First-principles data

We ran r²SCAN + T-matrix and Boltzmann transport on Nb_Si in 4H-SiC (P63mc) (polytype 4H, cubic (k) Si site, charge state +1, N_def = 1E20 cm^-3, temperature 300 K, RTA solution, carrier scattering of phonons omitted) (remark: this method missed its lab check on dopants that give free carriers; the defect's scattering is probably a little low) and found that its frequency at which the cumulative κL reaches 50% of its total is 2.6 THz and its MFP below which phonons contribute 50% of the lattice thermal conductivity is 1500 nm.